Simulation summary

Task: estimate the r²SCAN+rVV10 result for a surface W atom (bonded to 10 W, and to Cl and Ti of the adsorbate; 0.1 Å above the adsorbate-free surface's top heavy atom; one of 2 alike) beside the adsorbed product of the step TiCl3* → TiCl2* + Cl* (earlier: TiCl4 dissociates at its bond to Cl) on clean (110) surface of tungsten (adsorbed at a surface density of 0.88 × 10¹⁴ per cm²) (remark: the product may have lower forms).
Answer: d_min(W–W) 2.70 Å, max. W-W bond distance 3.21 Å, W–Cl bond length to the adsorbate 2.57 Å and W–Ti bond length to the adsorbate 2.96 Å